DFT results

* N5ScTi4 (space group Immm): r²SCAN enthalpy of formation -1.98 eV/atom
* NaAg2SbO4 (space group P4122): r²SCAN enthalpy of formation -1.15 eV/atom
* Mg3S2Se (space group Cc): r²SCAN enthalpy of formation -1.59 eV/atom
* Li2SiSrTe4 (space group I-42m): HSE06+D3 enthalpy of formation -0.99 eV/atom
* willemite (O4SiZn2): HSE06 enthalpy of formation -2.18 eV/atom [experimental value: formation enthalpy -1636.7 kJ/mol (298 K)]
* AuGe16In16Te47 (space group Cm): r2SCAN+rVV10 enthalpy of formation -0.25 eV/atom
* GeIrMg (space group Pnma): r²SCAN enthalpy of formation -0.54 eV/atom
* BaCuTe2 (space group P21/c): r2SCANh enthalpy of formation -1.08 eV/atom
* Ca6TiO8 (space group Fm-3m): PBE0 enthalpy of formation -3.11 eV/atom
* Zn4TeSe3 (space group R3m): r2SCAN+rVV10 enthalpy of formation -0.73 eV/atom
* C6CoN6Y (space group P63/mmc): LDA enthalpy of formation -0.10 eV/atom
* Br8Hg2K2Ni (space group C2/m): r2SCAN+rVV10 enthalpy of formation -0.99 eV/atom
* Rb2STe (space group Pnma): r2SCAN+rVV10 enthalpy of formation -1.08 eV/atom
* Ti3W (space group P4/mmm): r²SCAN enthalpy of formation 0.08 eV/atom
* AgCdInSe3 (space group C2221): r2SCAN+rVV10 enthalpy of formation -0.57 eV/atom
* CdGeRb2Se4 (space group Fddd): r²SCAN enthalpy of formation -0.96 eV/atom
* As2CaZr (space group R-3m): r²SCAN enthalpy of formation -1.41 eV/atom
* MnO27Sr26 (space group Fm-3m): r2SCAN0 enthalpy of formation -2.91 eV/atom
* Hf2O7Sr3 (space group Ccce): r²SCAN enthalpy of formation -3.53 eV/atom
* rynersonite (CaO6Ta2): r²SCAN enthalpy of formation -3.29 eV/atom
* Li2Mg7 (space group Fmmm), without spin polarization: r²SCAN enthalpy of formation -0.03 eV/atom
* TaON (space group P21/c), no spin: r²SCAN enthalpy of formation -2.12 eV/atom
* Ag2O3Ti (space group C2/c): r²SCAN enthalpy of formation -1.74 eV/atom
* Au2BiPd3 (space group P-3m1): r²SCAN enthalpy of formation -0.16 eV/atom